Meep, on r²SCAN with the gap of HSE06 run on Sr3Ge6O9N4 (P3) finished: metalens zone efficiency at 365 nm = 42.9 %
Meep, on r²SCAN with the gap of HSE06 run on lanthanum dititanate pyrochlore finished: metalens zone efficiency at 365 nm = 85.3 %